DFT results

SiF3–Ge(GeH3)3 in an aqueous environment, before any attack on the bond shown by the dash by B3LYP-D4/C-PCM => Si-Ge distance (bond to the leaving group) 2.363 Å
gallium phosphide (GaP), titanium-on-gallium substitution, charge 0, spin 1/2, about D2 symmetry, nucleus: Ti with 4 P at 2.42 to 2.43 Å, part of the defect and with the most spin by r2SCAN on HSE06 geometries => net spin on the atom (in its Voronoi cell) 0.889 electrons
(2×1)-reconstructed Si0.5Ge0.5(100) surface with each dimer atom terminated by one chlorine atom, etch step (*Si)SiCl3 → *SiCl + SiCl2(g) (SiCl2 leaving; once the site has reacted with 2 HCl), at the Si that starts bonded to Cl at 2.04, Cl at 2.04, Cl at 2.04 and Si at 2.38 Å, whose 2.04 Å bond breaks, whose 2.38 Å bond breaks, 1.22 nm² cell by r2SCAN+rVV10 (remark: includes the strain of a crowded layer; its k-points omit Γ, so the gap may be too wide; may include the relief of strain in an etched pit; one random arrangement of the alloy) => highest occupied level of the slab (after the step, with any gaseous product gone, relative to vacuum) -6.31 eV, lowest unoccupied level of the slab (after the step, with any gaseous product gone, relative to vacuum) -4.63 eV
near-interface oxygen vacancy in a-Hf0.5Zr0.5O2/a-SiO2, 1.2 Å into the amorphous Hf0.5Zr0.5O2 from interface 1 by DFT-HSE06 (remark: one site in one model; shallow levels aren't counted; a nearby site is lower; a lower state of another sort isn't counted; a lower structure may be missing) => stable charge with the Fermi level at the VBM of amorphous Hf0.5Zr0.5O2 2 e, stable charge with the Fermi level at the CBM of amorphous Hf0.5Zr0.5O2 0.00 e
elementary step cyclo[CCHCH(O)CHCH]* → cyclo[CCHCHCHCH]* + O* on the Pt(111) surface by r2SCAN+rVV10//rev-vdW-DF2 (remark: the same calculation in rev-vdW-DF2 missed its lab check) => activation barrier from the adsorbed reactant 1.13 eV
amorphous InGaZnO4 with a low mass density of 5.53 g cm⁻³, O atom (neighbours Ga at 1.82 Å (which has 4 O), Ga at 1.83 Å (4 O), In at 2.10 Å (5 O)), defect-free, quenched sample 8, 1 eV broadening, energy scale calibrated to ZnO's measured peak by r2SCAN with a full core hole (remark: such values missed their lab check; a learned potential made the glass) => onset of the O K-edge absorption (where the cross-section reaches 0.25 Mb) 532.52 eV, centroid of the O K-edge absorption (over 528 to 548 eV) 539.01 eV, peak energy of the O K-edge absorption (1st of 2 peaks) 533.8 eV, peak energy of the O K-edge absorption (2nd of 2 peaks) 537.5 eV
amorphous multicomponent oxide with In, Ga and Zn cations in a mole ratio of 2:1:3, Zn atom (bonded to 4 O; 3.77 Å from the defect) at interstitial H (charge -1; as H on metal; nearest metals Zn at 1.7 Å, Zn at 1.8 Å, Zn at 1.9 Å, Ga at 3.5 Å and In at 3.5 Å) by HSE06 on r2SCAN geometries (remark: such values missed their lab check; a learned potential made the glass; usually not the lowest form at this charge; includes a lasting rearrangement of the glass) => quadrupole coupling C_Q of ⁶⁷Zn -27.3 MHz
cleavage of the Ti-O bond in Ti(OH)3-OSi(OH)3 (a model cluster for Ti silicate) by aqueous H3PO4, 3 further explicit waters, etchant at 1 mol/L, a path on which the metal first binds the new group by ωB97M-V/C-PCM//B3LYP-D4 (remark: this method missed its lab check; includes the metal's uptake of water; the metal may hold too few waters; forms with a further bridge, which can be much lower, were left out) => Gibbs energy of the reactant complex relative to the separated reactants (25 °C) -24.1 kJ/mol, Gibbs energy of the first intermediate relative to the separated reactants (with the bond whole and a new group other than water on the metal, 25 °C) -47.0 kJ/mol, Gibbs energy of the second transition state relative to the separated reactants (Ti-O forms, 25 °C) -0.5 kJ/mol, Gibbs energy of the second intermediate relative to the separated reactants (with the bond whole and a new group other than water on the metal, 25 °C) -42.3 kJ/mol, Gibbs energy of the third transition state relative to the separated reactants (H transfer, 25 °C) -7.1 kJ/mol
the reactant complex of the gas-phase abstraction Rh(EtCp)(chd) + Br → Rh(cyclo[CH2CHCHCHCHCH])(EtCp) + HBr, doublet; chd: 1,3-cyclohexadiene by ωB97M-V//ωB97X-D3(BJ) (remark: not checked against measurements) => enthalpy at 298 K relative to the separated reactants -130.9 kJ/mol
corundum (alumina), technetium-on-aluminum substitution, charge +1, spin 3/2, about C3 symmetry, nucleus: O with 3 Al at 1.88 to 2.05 Å and 1 Tc at 2.00 Å, 2.0 Å from the atom with the most spin, mean of 3 alike by r2SCAN on HSE06 geometries (remark: in a test radical the isotropic part was over 25% off the all-electron value) => isotropic ¹⁷O hyperfine coupling a -3.28 MHz, axial ¹⁷O hyperfine coupling b (A∥ = a + 2b) 1.95 MHz
wurtzite AlN in P63mc, Sc on Al's site next to a vacancy of Al, charge -2, spin 1/2, about C1 symmetry, nucleus: Sc with 5 N at 1.93 to 2.72 Å, part of the defect, 4.36 Å from the atom with the most spin by PBEsol on HSE06 geometries => net spin on the atom (in its Voronoi cell) 0.002 electrons
Cu3Al in Pmmn, free-standing 0.49 nm diameter [010] nanowire, with the a axis shorter than b, 8 atoms per repeat, as Al2Cu6, 300 K, current along the wire by DFT-r2SCAN (remark: not checked against measurements; magnetic here, unlike the bulk, perhaps spuriously; another spin state competes) => ballistic conductance 2.00 G₀, ballistic conductance per cross-sectional area 0.826 ×10¹⁵ S/m², ratio to the bulk's ballistic conductance per area 0.876, ratio to the bulk's conductivity (at the same constant relaxation time) 1.09, share of the ballistic conductance in the majority spin channel 25 %
wet-etch step in which F⁻, with NH4⁺ present, breaks the Si-Si bond of SiHF-Si on an edge of a ten-atom silicon cluster terminated by H (cluster model of the (100) Si face), in aqueous solution, 3 further explicit waters, etchant at 1 mol/L, its parts already together, associative path by ωB97M-V/SMD//B3LYP-D4 (remark: this method missed its lab check) => electronic energy of the reactant complex relative to the separated reactants -53.3 kJ/mol, electronic energy of the first intermediate relative to the separated reactants (adduct) -67.1 kJ/mol, electronic energy of the second intermediate relative to the separated reactants (with the bond broken and a new group on the center) -14.8 kJ/mol, electronic energy of the third transition state relative to the separated reactants (Si-O forms) -15.2 kJ/mol, electronic energy of the third intermediate relative to the separated reactants (with the bond broken and a new group on the center) -16.5 kJ/mol, electronic energy of the fourth transition state relative to the separated reactants (H transfer) -1.0 kJ/mol
TiSi2 in Fddd, Os migration by the interstitial mechanism, axes a < b < c by optB86b-vdW on r2SCAN geometries (remark: not checked against measurements) => migration barrier (along [110]) 0.45 eV, migration barrier (in all three dimensions) 0.56 eV, solution energy at the highest saddle (against bulk Os) 3.29 eV
perovskite compound KTaO3, (110) film at 0% biaxial strain, space group Pm-3m, pseudocubic axes a ≤ b, single domain at 0 K and fixed strain by r2SCAN+rVV10 with PBEsol's Born charges and ε∞ (remark: this method missed its lab check; the soft mode is very sensitive to the pseudopotentials) => permittivity between fields of ±1 MV/cm (normal to the film) 152, polarization induced by 1 MV/cm (normal to the film) 13.40 μC/cm², energy density stored at 1 MV/cm (normal to the film) 5.57 J/cm³
ligand-exchange pathway from WH3Cl2 + SiH4 to WH4Cl + SiH3Cl in the gas phase by ωB97M-V//ωB97X-D3(BJ) (remark: not checked against measurements; strong spin-orbit coupling is left out) => activation enthalpy at 298 K (from separated reactants, doublet path) 66.5 kJ/mol